We ran LAK + Landauer transport on the fcc Ir Σ9 (221)[1-10] symmetrical tilt grain boundary containing Mg (occupying Ir lattice sites, 1.13 solutes per nm²) (remark: the same calculation in r2SCAN missed its lab check on pure metals' clean boundaries; may not be converged) and found that its specific resistance added to the clean boundary's is 0.088 fΩ m², its specific resistance is 0.762 fΩ m², its mean electron reflection probability is 59.5 % and its Landauer conductance per area is 0.7801 ×10¹⁵ S/m².
When Cl at the (21-31) twin boundary in hcp Ru (substituting for Ru, 3.21 solute atoms per nm²) is calculated with r2SCAN + Landauer transport (remark: this method missed its lab check on pure metals' clean boundaries; may not be converged), the specific resistance added to the clean boundary's is 0.187 fΩ m², the specific resistance is 0.954 fΩ m², the mean electron reflection probability is 59.1 % and the Landauer conductance per area is 0.6192 ×10¹⁵ S/m².